Computed values

Formula  Symmetry  Method  Remark  Result  measured
MnTa2S5  Cmcm, No. 63  r2SCAN+rVV10  elastically unstable  stiffness coefficient c11 146 GPa; stiffness coefficient c12 9.3 GPa; stiffness coefficient c13 22.1 GPa; stiffness coefficient c22 32.3 GPa; stiffness coefficient c23 16.4 GPa; stiffness coefficient c33 136 GPa  -
Mn(SO4)F  P-1, No. 2  r2SCAN+U shifted to the HSE06 gap  -  n(0) 1.81; ε_inf 3.29; n(589 nm) 1.90; optical anisotropy Δn in the long-wavelength limit 0.161; birefringence value (Δn) at λ = 589 nm 0.227; νd 10  -
Hf3Ti2Al4  C2/m, No. 12  r2SCAN meta-GGA  -  stiffness coefficient c46 3.4 GPa  -
Co2NbIn  P4/mmm, No. 123  r2SCAN meta-GGA  -  calculated band gap 0.00 eV  -
TiCoPtGa  F-43m, No. 216  r2SCAN meta-GGA  -  plasma energy ħω_p 1.73 eV; rms band velocity at the Fermi level 3.00 ×10⁵ m/s; resistivity–mean free path product (ρλ) 50.4 ×10⁻¹⁶ Ω m²; transport spin polarization 100 %  -
Cu2PtGa  P2_1/m, No. 11  r2SCAN meta-GGA  -  mean atoms-in-molecules (AIM) basin volume for Cu 11.5 Å3; mean atoms-in-molecules (AIM) basin volume for Pt 18.7 Å3; mean atoms-in-molecules (AIM) basin volume for Ga 11.5 Å3  -
C15H16O4S  P-1, No. 2  r2SCAN+rVV10  -  sulfur 3p occupation number per atom 1.4; centroid of the occupied S 3p PDOS (E_VBM = 0) -7.66 eV  -
LaPdPtSi  P4/nmm, No. 129  r2SCAN meta-GGA  -  ε2 at 3 eV excluding the intraband (Drude) term 10; ε2 at 5 eV excluding the intraband (Drude) term 8.6  -
La3CuAg2  Cmmm, No. 65  r2SCAN meta-GGA  -  g(EF) 0.72 per eV per atom  -
ThRuH6  R-3m, No. 166  r2SCAN meta-GGA  -  electron mass m* in the basal (ab) plane 0.82 mₑ; electron mass parallel to the c-axis 0.80 mₑ  -
Fr2NaInBi2  Ibam, No. 72  r2SCAN+rVV10  -  Fr-site Vzz -7.82 ×10²¹ V/m²; francium electric field gradient (EFG) asymmetry parameter 0.24; Na-site Vzz 0.69 ×10²¹ V/m²; sodium electric field gradient (EFG) asymmetry parameter 0.22; size of the Na NMR quadrupolar coupling CQ 1.73 MHz; highest Na NQR frequency 0.873 MHz  -
SrLa2Zn  P4/mmm  r2SCAN meta-GGA  -  optical absorption per unit volume of a small spherical particle in water between 400 and 700 nm 27 μm²/μm³; optical absorption per unit volume of a small spherical particle in water between 700 and 1350 nm 5.7 μm²/μm³  -
selenium  Cc, No. 9  r2SCAN+rVV10  -  electron density-of-states effective mass 0.98 mₑ; effective conduction band density of states (300 K) 2.5e+19 per cm³; energy separation to the next conduction band 0.48 eV; hole effective mass 0.91 mₑ; density-of-states mass md* for holes 2.1 mₑ; effective density of states in the valence band at room temperature 7.9e+19 per cm³  Se (trigonal, P3121): hole mass 1.4 m_e (density-of-states)
Zr2Pd3Au  P4mm, No. 99  r2SCAN meta-GGA  -  cell volume per atom 17.5 A^3/atom  -
La6Ag5Ga  Immm, No. 71  r2SCAN meta-GGA  -  plasma energy ħω_p 2.96 eV; rms band velocity at the Fermi level 3.28 ×10⁵ m/s; resistivity–mean free path product (ρλ) 20.2 ×10⁻¹⁶ Ω m²; ħω_p,min 2.78 eV; largest principal value of ωp 3.13 eV; ρλ along the most favorable axis 18.6 ×10⁻¹⁶ Ω m²  -
Ba2GeTe5  Pnma, No. 62  r2SCAN+rVV10  -  mean atoms-in-molecules (AIM) charge on Ba 1.40 e; mean atoms-in-molecules (AIM) charge on Ge 0.43 e; mean atoms-in-molecules (AIM) charge on Te -0.64 e  -